[rev-vdW-DF2] α-cristobalite SiO2(101) slab bearing 4.9 single silanols (≡Si-OH) per square nanometer of surface, band of the symmetric Ru-C stretch of C bonded to O and Ru (one mode per cell) at the reacting site after the step O-H* + RuCpEt(CO)2 → O-Ru(C5H5)(CO)2* + C2H6, 1.6 nm² cell (remark: not checked against measurements; the product may have lower forms; less sure, as it couples to atoms that were held): infrared intensity (per cell, field normal to the surface) = 0.0 km/mol